First-principles data

| formula | space group | functional | plasma energy (a) [eV] | plasma energy (b) [eV] | plasma energy (c) [eV] |
|---|---|---|---|---|---|
| AuInNb4 | Cmmm, no. 65 | r²SCAN | 5.8 | 3.9 | 5.3 |